We ran GGA-PBEsol on Fe3InSn2 (P6/mmm) (remark: not the ground state) and found that its bulk modulus is 118 GPa.
We ran GGA-PBEsol on IrRh2Pt (I-4m2) and found that its bulk modulus is 318 GPa.